Calculated properties

β-Li3Sb(110) surface, 9.2 Å thick film
functional: PBE
remark: doubtful: it includes the strain energy of another functional's geometry
E_surf: 0.53 J/m2

orthorhombic CoAg2Cu [Ama2]
functional: SevenNet-l3i5 (machine-learned potential)
ΔEf: 0.27 eV atom⁻¹

fct FePt(101) surface, 17.5 Å thick film
functional: PBEsol
electronic DOS in a window of about ±0.2 eV centered on the Fermi energy: 0.772 states/eV per atom
spin polarization ratio near the Fermi energy: -46.99 %
largest atomic spin magnetic moment: 2.970 μB

InGa4P3As2 [R3m]
functional: PBE
ΔEf: -0.32 eV atom⁻¹